DFT results

## GeIr4Si3 (Pm)
DFT (r2SCAN) results
rms Fermi velocity: 4.79 10⁵ m/s
plasma frequency along the a axis: 2.26 eV
b-axis plasma energy ħω_p: 6.31 eV
plasma frequency along the c axis: 3.30 eV

## calcium copper phosphide (CaCu4P2) (Cmmm)
DFT (r2SCAN) results
rms Fermi velocity: 6.45 10⁵ m/s
plasma frequency along the a axis: 4.84 eV
b-axis plasma energy ħω_p: 4.67 eV
plasma frequency along the c axis: 4.26 eV

## strontium tantalum niobium oxide (SrTa2Nb2O6) (P4/mmm)
DFT (r2SCAN) results
rms Fermi velocity: 5.53 10⁵ m/s

## Li2In3Ge3 (Imm2)
DFT (r2SCAN) results
rms Fermi velocity: 7.28 10⁵ m/s
plasma frequency along the a axis: 4.08 eV
b-axis plasma energy ħω_p: 3.90 eV
plasma frequency along the c axis: 4.02 eV

## NaCu2Ga8 (I4/mmm)
DFT (r2SCAN) results
rms Fermi velocity: 9.73 10⁵ m/s
plasma frequency along the a axis: 6.91 eV
b-axis plasma energy ħω_p: 6.91 eV
plasma frequency along the c axis: 3.90 eV

## MgTaN2 (P63/mmc)
DFT (r2SCAN) results
rms Fermi velocity: 3.58 10⁵ m/s
plasma frequency along the a axis: 2.83 eV
b-axis plasma energy ħω_p: 2.83 eV
plasma frequency along the c axis: 2.27 eV

## B2CN (Pmma)
DFT (r2SCAN) results
rms Fermi velocity: 10.43 10⁵ m/s
plasma frequency along the a axis: 7.22 eV
b-axis plasma energy ħω_p: 6.63 eV
plasma frequency along the c axis: 1.14 eV

## hafnium zirconium nitride (Hf3ZrN4) (P63/mmc)
DFT (r2SCAN) results
rms Fermi velocity: 5.89 10⁵ m/s
plasma frequency along the a axis: 3.80 eV
b-axis plasma energy ħω_p: 3.80 eV
plasma frequency along the c axis: 4.24 eV